CrB-type VB(001) slab (Cmcm), thickness t = 8.9 Å / DFT-PBE / surface energy γ 3.90 J/m²
L10 CuAu(110) slab (P4/mmm), thickness t = 12.0 Å / DFT-PBEsol / surface energy γ 1.45 J/m²
orthorhombic TiGeO₄(100) slab (Cmmm), thickness t = 6.4 Å / rigid-ion Morse (force field) / surface energy γ 1.71 J/m²
niccolite (NiAs), (112̄0) slab, thickness t = 7.2 Å / PET-OMat-S (machine-learned potential) / surface energy γ 0.97 J/m²
orthorhombic NiCoSi₄(100) slab (Pmmn), thickness t = 7.6 Å / PET-OMat-S (machine-learned potential) / surface energy γ 1.47 J/m²
monoclinic ordered AlP₀.₂As₀.₈(010) slab (Cm), thickness t = 8.0 Å / PBEsol+D3 (remark: doubtful: it includes the strain energy of another functional's geometry) / surface energy γ 1.03 J/m²
rhombohedral BiAs(112̄0) slab (R3m), thickness t = 8.4 Å / PET-OMat-S (machine-learned potential) / surface energy γ 0.34 J/m²
tetragonal ordered Mg₀.₅Hg₀.₅S(110) slab (P4/mmm), thickness t = 8.1 Å / PET-OMAD-S (machine-learned potential) / surface energy γ 0.33 J/m²
BaWO4 (I41/amd), (110) surface, 8.5 Å film / DFT-PBE / surface energy γ 0.46 J/m²
orthorhombic Ag₂Mg(001) slab (Cmcm), thickness t = 11.9 Å / DFT-r2SCAN (remark: doubtful: it includes the strain energy of another functional's geometry) / surface energy γ 0.87 J/m²
trigonal BiNiPdSb(112̄0) slab (P3m1), thickness t = 4.1 Å / PET-OMat-S (machine-learned potential) / surface energy γ 0.52 J/m²
In2GaAs2Sb (P3m1), (11-20) surface, 6.5 Å film / DFT-PBEsol / surface energy γ 0.50 J/m²
β-ZrSi(110) slab (Cmcm), thickness t = 10.5 Å / DFT-PBEsol / surface energy γ 2.63 J/m²
TiPtNiAl3 (Amm2), (010) surface, 3.9 Å film / PET-OMat-S (machine-learned potential) / surface energy γ 1.52 J/m²
ε-Fe(0001) slab, thickness t = 21.1 Å / DFT-r2SCAN (remark: doubtful: it includes the strain energy of another functional's geometry) / surface energy γ 3.16 J/m² [lab value: Fe (bcc, Im-3m): mean surface energy 2.1 J/m²]
B19 IrW(100) slab, thickness t = 6.7 Å / DFT-r2SCAN / surface energy γ 2.92 J/m²